DFT results

With DFT-LDA, we obtain for the point defect Ge_P (next to 4 Nb and 2 Ta) in orthorhombic ordered Ta0.5Nb0.5P in Imm2 (+0.5% biaxial strain in the (010) plane ({100} in the parent tetragonal cell), 1/18 doping) a calculated E_LUMO − E_HOMO of 0.000 eV. With TPSS, we obtain for the point defect Br_Te (10-fold site) in tetragonal PbIn4Te3 in I4/mcm (8.33% Br-doped) a calculated E_LUMO − E_HOMO of 0.000 eV. Calculations on the point defect Pd_i[0] in half-Heusler PdYSb (24 atoms per supercell) with DFT (PBE) yield a calculated E_LUMO − E_HOMO of 0.000 eV. Calculations on the point defect V_Hg[0] in tetragonal ordered HgS0.5Se0.5 in P-4m2 (32 atoms per supercell) with r2SCAN meta-GGA yield a calculated E_LUMO − E_HOMO of 0.000 eV. Calculations on the point defect Zn_Ga in monoclinic Al3GaAs2SbP in Pm (substituted fraction x = 1/4) with DFT (PBEsol) yield a calculated E_LUMO − E_HOMO of 0.000 eV. Calculations on the point defect Bi_Ge (site 1 of 2) in orthorhombic Si5CGe4 in Imm2 (25% Bi-doped) with DFT (PBE) yield a calculated E_LUMO − E_HOMO of 0.000 eV. With PBE+D3(BJ), we obtain for a neutral H interstitial in Se in P3121 (27-atom cell) a calculated E_LUMO − E_HOMO of 0.000 eV. With DFT-LDA, we obtain for As substituting for S (next to 3 Mo) in WMoS2Te2 in P3m1 (1 in 8) a calculated E_LUMO − E_HOMO of 0.000 eV. Calculations on a neutral Sb-on-As antisite (site 2 of 4) in Ga3As2Sb in P3m1 (36-atom cell) with HSE03 yield a calculated E_LUMO − E_HOMO of 0.000 eV. Calculations on the point defect Zn_In (next to 3 As and 1 Sb) in trigonal ordered InAs0.5Sb0.5 in P3m1 (25% Zn-doped) with DFT-LDA yield a calculated E_LUMO − E_HOMO of 0.000 eV. Calculations on the point defect V_Ge[0] (next to 2 Ge and 2 Si) in monoclinic Ge2Si in C2/m (biaxially strained by +0.5% in the (001) plane ({311} in cubic notation), cell of 36 atoms) with GFN1-xTB (tight binding) yield a calculated E_LUMO − E_HOMO of 0.000 eV. With DFT-LDA, we obtain for P substituting for Se (site 4 of 4) in WMo3S4Se4 in P3m1 (25% P) a calculated E_LUMO − E_HOMO of 0.000 eV.